Compound, Case, Theory, Remark, Result, measured
P63/mmc Mo2GaC(0001) on P-4m2 AlGaAs2(112) [zincblende (110)], -, r²SCAN+rVV10 with HSE06 band edges, this method failed a lab check: a barrier's change between two metals on one substrate, n-type Schottky barrier 0.51 eV; p-type Schottky barrier 1.24 eV, -
Li(110) on CaF2(110) (fluorite structure), -, r²SCAN+rVV10 with HSE06 band edges, -, n-type Schottky barrier 2.01 eV, -
monolayer MoTe2 on Au(111), -, r²SCAN+rVV10 with HSE06 band edges, "this method failed a lab check: a barrier's change between two contacts, against spectra", n-type Schottky barrier 0.623 eV; p-type Schottky barrier 0.753 eV, -
Cl interstitial at the HfSi2(010)/Si(001) interface, 1.69×10¹⁴ per cm², DFT (r2SCAN), another sort of site lies lower; a lone dopant may differ; an idealized interface; this method failed its lab check, n-type Schottky barrier height 0.27 eV; Φ_Bp 0.51 eV, -
PtGa2 on c-BN(001), -, r²SCAN with HSE06 band edges, this method failed its lab check, n-type Schottky barrier 3.81 eV; p-type Schottky barrier 1.97 eV, -
Si(001)/PtSi(001) heterointerface with N atoms occupying Si sites, 0.84×10¹⁴ per cm², DFT (r2SCAN), another sort of site lies lower; the Fermi level reaches a band edge; an idealized interface; this method failed its lab check, n-type Schottky barrier height 0.79 eV; Φ_Bp -0.01 eV, -
Fd-3m LaRh2(100) on I4/mcm AgAuF4(100), -, r²SCAN+rVV10 with HSE06 band edges, this method failed a lab check: a barrier's change between two metals on one substrate, n-type Schottky barrier 1.43 eV; p-type Schottky barrier 0.87 eV, -
Ga2O3(0001) (corundum type) covered by Pd(111), -, r²SCAN+rVV10 with HSE06 band edges, -, n-type Schottky barrier 2.38 eV, "Pd on Ga2O3 (β): Schottky barrier for electrons 1.27 eV (1.1e+17 carriers per cm³, n-type, e-beam evaporated contact, ideality factor 1.05, I-V)"
Sr-terminated orthorhombic perovskite-structured SrHfO3(010) covered by Ta(110), -, r²SCAN+rVV10 with HSE06 band edges, -, n-type Schottky barrier 1.23 eV, -
ErAu on Ga2AsSb(001), -, r²SCAN with HSE06 band edges, this method failed its lab check; 4f levels left out, n-type Schottky barrier -0.12 eV; p-type Schottky barrier 0.53 eV, -
P-421m BaS3(001) covered by Fm-3m TaN(100), -, r²SCAN+rVV10 with HSE06 band edges, this method failed a lab check: a barrier's change between two metals on one substrate, n-type Schottky barrier 1.11 eV; p-type Schottky barrier 1.34 eV, -
AlN(000-1) with an YSi overlayer, -, r²SCAN with HSE06 band edges, this method failed its lab check, n-type Schottky barrier 2.68 eV; p-type Schottky barrier 2.93 eV, -
amorphous Si0.7Ca0.3O1.03N0.44 on a GaN substrate, -, r²SCAN with hybrid band edges, a learned potential made the glass; this method failed a lab check: barrier for electrons, electron injection barrier 2.752 eV, -
Cmc21 WP2(021) on P42/m La2Pd2O5(111), -, r²SCAN+rVV10 with HSE06 band edges, this method failed a lab check: a barrier's change between two metals on one substrate, n-type Schottky barrier 1.91 eV; p-type Schottky barrier 0.95 eV, -
P63/mmc Zr(0001) on I41/amd NbBO4(100), -, r²SCAN+rVV10 with HSE06 band edges, this method failed a lab check: a barrier's change between two metals on one substrate, n-type Schottky barrier 0.44 eV; p-type Schottky barrier 3.87 eV, -
P-3m1 Sb2Te(0001) on Pnma MoO3(100), -, r²SCAN+rVV10 with HSE06 band edges, this method failed a lab check: a barrier's change between two metals on one substrate, n-type Schottky barrier 0.29 eV; p-type Schottky barrier 2.91 eV, -
TiN(001) on NaCl(110) (rock salt structure), -, r²SCAN+rVV10 with HSE06 band edges, -, n-type Schottky barrier 1.56 eV, -
SiGe(110) with a V3Ge overlayer, -, r²SCAN with HSE06 band edges, -, n-type Schottky barrier 0.60 eV; p-type Schottky barrier 0.44 eV, -
AlGaN2(000-1) with a ScPt overlayer, -, r²SCAN with HSE06 band edges, this method failed its lab check, n-type Schottky barrier 1.54 eV; p-type Schottky barrier 2.64 eV, -
Si(111) with a BaSi overlayer, -, r²SCAN with HSE06 band edges, this method failed its lab check, n-type Schottky barrier 0.55 eV; p-type Schottky barrier 0.57 eV, -
Fd-3m La2Hf2O7(110) covered by Pnma Pd3B(001), -, r²SCAN+rVV10 with HSE06 band edges, this method failed a lab check: a barrier's change between two metals on one substrate, n-type Schottky barrier 2.50 eV; p-type Schottky barrier 3.40 eV, -
c-BN(110) with a Sc3Si5 overlayer, -, r²SCAN with HSE06 band edges, this method failed its lab check, n-type Schottky barrier 2.70 eV; p-type Schottky barrier 3.09 eV, -
TiP on AlGaN2(000-1), -, r²SCAN with HSE06 band edges, this method failed its lab check, n-type Schottky barrier 1.36 eV; p-type Schottky barrier 2.82 eV, -
Rh(111) on PbF2(110) (fluorite structure), -, r²SCAN+rVV10 with HSE06 band edges, -, n-type Schottky barrier 2.75 eV, -
AlN(0001) with a ZrNi2Si2 overlayer, -, r²SCAN with HSE06 band edges, this method failed its lab check, n-type Schottky barrier 2.47 eV; p-type Schottky barrier 3.14 eV, -
VPd3 on AlGaN2(0001), -, r²SCAN with HSE06 band edges, this method failed its lab check, n-type Schottky barrier 1.85 eV; p-type Schottky barrier 2.34 eV, -
trigonal boria-structured B2O3(01−11) covered by Au(001), -, r²SCAN+rVV10 with HSE06 band edges, -, n-type Schottky barrier 3.67 eV, -
P63/mmc WS2(0001) covered by Fm-3m Au(111), -, r²SCAN+rVV10 with HSE06 band edges, this method failed a lab check: a barrier's change between two metals on one substrate, n-type Schottky barrier 0.80 eV; p-type Schottky barrier 0.70 eV, -
Pnma ZrPtGe(001) on I4/mmm KAgO(110), -, r²SCAN+rVV10 with HSE06 band edges, this method failed a lab check: a barrier's change between two metals on one substrate, n-type Schottky barrier 0.46 eV; p-type Schottky barrier 2.50 eV, -
ZnO(0001) with a Sc3Si5 overlayer, -, r²SCAN with HSE06 band edges, this method failed its lab check, n-type Schottky barrier -1.22 eV; p-type Schottky barrier 3.71 eV, -
"Si(001) with a ZrSi2 overlayer, with Ti segregation", -, r²SCAN with HSE06 band edges, this method failed its lab check, n-type Schottky barrier 0.34 eV; p-type Schottky barrier 0.78 eV, -
P42/mnm GeO2(100) covered by P-6m2 WC(10-10), -, r²SCAN+rVV10 with HSE06 band edges, this method failed a lab check: a barrier's change between two metals on one substrate, n-type Schottky barrier 1.46 eV; p-type Schottky barrier 2.29 eV, -